Simulation summary

r²SCAN+rVV10 run on shorted metal-ferroelectric-metal structure of Pca2_1 HfO2(111) with Ru(0001) as top and bottom electrodes, 8 cation planes thick, hcp Ru strained to fit the film, abrupt single-domain model, polarization counted from cubic fluorite, at the interface that the polarization points away from (remark: not checked against measurements) finished: areal density of contacts from the film's O to the electrode's Ru = 11.1 per nm², shortest length of contacts from the film's O to the electrode's Ru = 1.98 Å, mean length of contacts from the film's O to the electrode's Ru = 2.21 Å, areal density of contacts from the film's Hf to the electrode's Ru = 33.4 per nm², shortest length of contacts from the film's Hf to the electrode's Ru = 2.97 Å, mean length of contacts from the film's Hf to the electrode's Ru = 3.44 Å